With PBEsol+SOC, we obtain for gallium substituting for nickel (next to 3 Co, 3 Cu and 6 Ni) in CoNiCu2 [P3m1, No. 156] (with 25% gallium) a density of states within about 0.4 eV of the Fermi energy of 0.772 states/eV per atom, a net μ_spin per cell of 6.636 Bohr magnetons, a largest atomic spin magnetic moment of 1.663 Bohr magnetons and a maximum on-site orbital magnetic moment (absolute value) of 0.082 Bohr magnetons.
Calculations on a neutral iron antisite on the calcium site in Ca6FeN5 [P63/mcm, No. 193] (24-atom simulation cell) with r2SCAN yield a spin polarisation in the vicinity of the Fermi level of 92.32 %, a net μ_spin per cell of 10 Bohr magnetons and a largest atomic spin magnetic moment of 3.122 Bohr magnetons.
Calculations on the (11-20) Zr3C2 surface [R-3m, No. 166] (film thickness 8.3 Å) with PBEsol yield a density of states within about 0.2 eV of the Fermi energy of 0.598 states/eV per atom.
Calculations on the (110) LaYNi2Ge4 surface [Amm2, No. 38] (film thickness 5.9 Å) with MS-B86bl yield a theoretical bandgap of 0.0 eV.
Calculations on the (110) MgNbPt2 surface [P4/mmm, No. 123] (film thickness 10.1 Å) with PBEsol yield a specific surface energy of 2.2 J/m2.
With PBEsol, we obtain for a neutral vacant magnesium site in Ca4Mg3H14 [P31m, No. 157] (63-atom cell, μ_i = μ_i(pure element)) a formation enthalpy of 2.3 eV.
Calculations on a two-dimensional crystal of Sn2ZnO3 [Pmmn, No. 59] (2-layer stack) with SOGGA yield a CBM depth below vacuum of 3.0 eV.
With PBEsol, we obtain for the (110) Nb8Ir surface [I4/mmm, No. 139] (film thickness 13.7 Å) a specific surface energy of 2.6 J/m2.
With SevenNet-0 (machine-learned potential), we obtain for the (101) surface plane of ditungsten boride (W2B) [I4/mcm, No. 140] (film thickness 5.4 Å) a specific surface energy of 3.5 J/m2.
With PBEsol, we obtain for the (110) surface of Rh2Pt3 [I4/mmm] (3.9 Å film) a specific surface energy of 2.4 J/m2.
With PBEsol, we obtain for the (110) ScNiSn surface [F-43m, No. 216] (film thickness 8.6 Å) an electron work function of 3.8 eV.
Calculations on the (100) CdZn2O3 surface [I-4m2, No. 119] (film thickness 9.9 Å) with PET-OMat-S+D3(BJ) (machine-learned potential) yield a specific surface energy of 1.1 J/m2.
With PBEsol, we obtain for manganese selenate (MnSeO4) [Cmcm, No. 63] a net magnetic moment μ of 0.8 μB per atom.
With PBEsol, we obtain for silicon substituting for germanium in CrCoGe [P63/mmc, No. 194] (1 out of 12) a density of states within about 0.4 eV of the Fermi energy of 1.060 states/eV per atom, a spin polarisation in the vicinity of the Fermi level of 26.58 %, a net μ_spin per cell of 26.48 Bohr magnetons and a largest atomic spin magnetic moment of 1.660 Bohr magnetons.
Calculations on a neutral tantalum antisite on the cobalt site (site 2 of 2) in TaCo6Al [P-6m2, No. 187] (24-atom simulation cell) with PBEsol yield a density of states within about 0.4 eV of the Fermi energy of 1.203 states/eV per atom, a net μ_spin per cell of 0.001 Bohr magnetons and a largest atomic spin magnetic moment of 0.000 Bohr magnetons.
Calculations on the (110) double perovskite Ba2YOsO6 surface (film thickness 8.8 Å) with r2SCAN (remark: not the ground state) yield a mean nearest-neighbor separation of 2.137 Å, a geometric slab thickness excluding atomic radii of 8.396 Å and a shortest nearest-neighbor distance of 1.832 Å.